Task: estimate the r2SCAN result for Ba9MnSn8Ge9 (R3m) (remark: the magnetic order is undecided).
Answer: net magnetization 0.19 μB/atom

Task: estimate the r2SCAN result for tetragonal CdBe2Ge5As2Te2 (P-4m2, No. 115).
Answer: net magnetization 0.00 μB/atom

Q: What does r2SCAN+U give for monoclinic V2CdPbO8 (C2/m, No. 12)?
A: The net magnetization is 0.00 μB/atom.

Task: estimate the r2SCAN result for Ca3Sn2O7 (Amm2).
Answer: net magnetization 0.00 μB/atom

Task: estimate the HSEsol result for monoclinic Be2Cs3AsS2 (C2/m, No. 12).
Answer: net magnetization 0.00 μB/atom

Task: estimate the r2SCAN result for MgZn3S4 (P-43m).
Answer: net magnetization 0.00 μB/atom

Q: What does r2SCAN+rVV10 give for trigonal Mg2LiRbI6 (P-31m, No. 162)?
A: The net magnetization is 0.00 μB/atom.

Task: estimate the HSE06 result for rhombohedral Ba3InB3O9 (R-3, No. 148).
Answer: net magnetization 0.00 μB/atom

Q: What does r2SCAN give for monoclinic W5Ta2 (C2/m, No. 12)?
A: The net magnetization is 0.00 μB/atom.

Q: What does r2SCAN+rVV10 give for trigonal CsGaSe2O8 (P-3, No. 147)?
A: The net magnetization is 0.00 μB/atom.

Q: What does r2SCAN give for monoclinic zinc molybdate (C2/m, No. 12)?
A: The net magnetization is 0.00 μB/atom.

Task: estimate the r2SCAN result for tetragonal CrVHf2Si2 (P-4m2, No. 115).
Answer: net magnetization 0.00 μB/atom

Task: estimate the r2SCAN result for LiNO3 (R-3c).
Answer: net magnetization 0.00 μB/atom

Q: What does r2SCAN give for trigonal Ni2TaLaSi2 (P-3m1, No. 164)?
A: The net magnetization is 0.00 μB/atom.

Task: estimate the r2SCAN result for tetragonal Pt2Rh2Li2GeSi (P-4m2, No. 115).
Answer: net magnetization 0.00 μB/atom

Task: estimate the r2SCAN result for BeAl2SiO6 (Cmcm).
Answer: net magnetization 0.00 μB/atom

Task: estimate the r2SCAN+U result for WO3 (Fd-3m).
Answer: net magnetization 0.00 μB/atom

Task: estimate the r2SCAN result for orthorhombic Bi2LaKO5 (Pnma, No. 62).
Answer: net magnetization 0.00 μB/atom

Task: estimate the r2SCAN result for trigonal Nb4Zr5In5N6 (P3m1, No. 156).
Answer: net magnetization 0.00 μB/atom

Task: estimate the vdW-DF3-opt2 result for WSeS (R3m).
Answer: net magnetization 0.00 μB/atom

Q: What does r2SCAN+rVV10 give for orthorhombic Ti3BaSbAs3 (Fmmm, No. 69)?
A: The net magnetization is 0.00 μB/atom.

Q: What does r2SCAN+rVV10 give for Ho5Ru2Te2 (Cmce) (remark: 4f moments left out)?
A: The net magnetization is 0.00 μB/atom.

Q: What does r2SCAN give for orthorhombic CdNa2SiSe4 (Pmn21, No. 31)?
A: The net magnetization is 0.00 μB/atom.

Q: What does r2SCAN give for PtW2N3 (P-6m2)?
A: The net magnetization is 0.00 μB/atom.

Q: What does r2SCAN give for V5B6 (I41/amd)?
A: The net magnetization is 0.00 μB/atom.

Q: What does r2SCAN give for hexagonal barium platinate (P63/mmc, No. 194)?
A: The net magnetization is 0.00 μB/atom.

Task: estimate the r2SCAN+rVV10 result for MoHg7SbP12 (P-3).
Answer: net magnetization 0.00 μB/atom

Q: What does r2SCAN give for orthorhombic AuPt5 (Pmmn, No. 59) (remark: the magnetic order is undecided)?
A: The net magnetization is 0.16 μB/atom.

Task: estimate the r2SCAN result for monoclinic AlW8Hf (C2/m, No. 12).
Answer: net magnetization 0.00 μB/atom

Q: What does r2SCAN+rVV10 give for trigonal Zr2N2Po (P-3m1, No. 164)?
A: The net magnetization is 0.00 μB/atom.

Q: What does r2SCAN give for Cs8K4La4H3F21 (P-1)?
A: The net magnetization is 0.00 μB/atom.

Task: estimate the r2SCAN+rVV10 result for trigonal CdMgSr3Sb2Te2 (P3m1, No. 156).
Answer: net magnetization 0.00 μB/atom